{"compound": "wurtzite AlN co-doped with Ca (8.33% of cation sites) and Zr (8.33% of cation sites)", "system": "cell and ions relaxed to zero stress, single Al40Ca4Zr4N48 SQS cell", "method": "r2SCAN+rVV10", "cell volume normalised by the number of cation sites [Å^3]": 22.47, "c/a": 1.574, "mean wurtzite u value": 0.3866}
{"compound": "a-In-Ga-O (cation ratio In:Ga = 2:1)", "system": "O atom (bonded to 2 In and 1 Ga at 1.86 to 2.14 Å) (the lower in coupling of 2 such), quenched structure 2, no defects", "method": "r2SCAN with semicore states", "remark": "such values missed their lab check; a learned potential made the glass", "¹⁷O quadrupolar coupling constant C_Q [MHz]": 3.04}
{"compound": "cubic ZrN", "system": "Cl on the N site", "method": "r2SCAN", "remark": "not checked against measurements", "isotropic elastic dipole (positive for lattice expansion) [eV]": 19.4}
{"compound": "TiC", "space_group": "Fm-3m", "system": "Mn migration by the vacancy mechanism, on C's site, paired with a vacancy of C", "method": "optB86b-vdW on r2SCAN geometries", "m_Mn, lowest-energy state [Bohr magnetons]": 1.31}
{"compound": "isolated Al adatom on Ti(0001)", "method": "r2SCAN+rVV10", "remark": "this method missed its lab check on metal adatoms", "Ead, free-atom reference (negative for exothermic adsorption) [eV]": -3.688}
{"compound": "half-Heusler MgPdSb", "space_group": "F-43m", "system": "r2SCAN structure", "method": "PBEsol", "resistivity–mean free path product, constant-λ approximation [×10⁻¹⁶ Ω m²]": 11.4}
{"compound": "gas-phase dissociative electron attachment e⁻ + YMeCl2 → YMeCl⁻ + Cl", "method": "ωB97M-V//ωB97X-D3(BJ)", "remark": "not checked against measurements", "thermodynamic threshold energy at 0 K [eV]": 4.22}
{"compound": "potarite (PdHg)", "space_group": "P4/mmm, No. 123", "system": "relaxed using the r2SCAN functional", "method": "LAK + Boltzmann transport with a constant relaxation time", "remark": "the same calculation in r2SCAN missed its lab check on Hall coefficients for a constant mean free path", "ordinary Hall coefficient R0 at 295 K in a weak field parallel to a (negative for electron-like carriers) [×10⁻¹⁰ m³/C]": -0.821, "295 K low-field ordinary Hall coefficient (B along c, electrons negative, holes positive) [×10⁻¹⁰ m³/C]": 0.891, "orientation-averaged normal Hall coefficient at 295 K (low field, negative for n-type conduction) [×10⁻¹⁰ m³/C]": -0.250}
{"compound": "In-Ga-Zn oxide (amorphous, 1:2:1 metal atomic ratio)", "system": "O atom (bonded to 2 In and 1 Ga; to 1 In, 1 Ga and 1 Zn without the defect; 2.78 Å from the defect) at interstitial H (charge +1; as a hydroxyl; nearest metals Ga at 2.5 Å, Ga at 2.5 Å, In at 2.6 Å, Ga at 2.9 Å and Ga at 3.3 Å)", "method": "HSE06 on r2SCAN geometries", "remark": "such values missed their lab check; a learned potential made the glass", "¹⁷O quadrupolar coupling constant C_Q [MHz]": 5.83}
{"compound": "dissociative ionization channel Mo(allyl)(g) + e⁻ → Mo⁺(g) + allyl(g) + 2 e⁻", "method": "B2GP-PLYP-D3(BJ)//ωB97X-D3(BJ)", "remark": "not checked against measurements", "thermodynamic threshold energy at 0 K [eV]": 8.98}
{"compound": "OH/H-terminated Ge(100)-(2×1) (one of each per dimer, all OH on the same side of the dimer row)", "system": "band of the antisymmetric deformation of CH3 bonded to Si (6 modes per cell) at the reacting site after the step O-H* + SiMe3(NMe2) → O-SiMe3* + HNMe2, 1.3 nm² per periodic cell", "method": "PBEsol", "remark": "not checked against measurements; the product may have lower forms; rough, from few k-points", "infrared intensity per cell, sum of the two in-plane polarizations [km/mol]": 31}
{"compound": "(0001) graphite surface", "system": "one impact of a neutral 56 eV Ar atom, incident along the normal, aimed at a point 0.1 Å from the middle of the widest gap between the top atoms, on a line that passes 1.32 Å from C at the top and 1.36 Å from C at the top, slab at 0 K, at the moment of the greatest force on the projectile", "method": "RPBE on r2SCAN geometries", "remark": "not checked against measurements; one trajectory, not a mean", "potential energy relative to the slab at rest and the projectile at infinity [eV]": 23.02}
{"compound": "cubic GaAs", "space_group": "F-43m, No. 216", "system": "γ-line for a rigid shift of 1/2[1-10] on the (111) plane, shuffle-set slip, 2×10²⁰ valence-band holes per cubic centimeter", "method": "r2SCAN", "remark": "not checked against measurements", "unstable stacking fault energy γ_usf with relaxation only normal to the slip plane [mJ/m²]": 1344, "position of the unstable stacking fault as a fraction of the slip vector (normal relaxation only)": 0.5, "peak restoring shear stress from the GSFE curve, normal-only relaxation [GPa]": 11.28}
{"compound": "bare Cu(111)", "system": "O atom (in OH; bonded to H, and to 3 Cu of the surface) of reacted H2O2 (split into 2 × OH (on Cu)), coverage 1.14 per nm²", "method": "r2SCAN on r2SCAN+rVV10 geometries", "remark": "other products may be lower", "ground-state Bader charge of O [e]": -1.25, "q_Bader(O) with the core hole (hole charge included) [e]": -0.89, "increase in the adsorbate's Bader electron population with the core hole (an overestimate of the charge transfer)": 0.48}
{"compound": "amorphous In-Zn oxide (In:Zn = 2:1)", "system": "O atom (bonded to 4 In and 1 Zn at 2.09 to 2.51 Å), defect-free, quenched sample 1", "method": "r2SCAN with semicore states", "remark": "such values missed their lab check; a learned potential made the glass", "¹⁷O quadrupolar coupling constant C_Q [MHz]": 1.62}
{"compound": "Si2ON2", "space_group": "Cmc21", "system": "As on N's site", "method": "DD-RSH-CAM", "remark": "a further charge may be stable", "lowest charge state that is stable [e]": -2}